Simulation summary

Y₂Co₂Zn in Immm, No. 71 by DFT (r2SCAN) => bulk modulus 86 GPa
LiB in R-3m by r2SCAN+rVV10 => bulk modulus 39 GPa; vs observed: LiB (P63/mmc): bulk modulus 48 GPa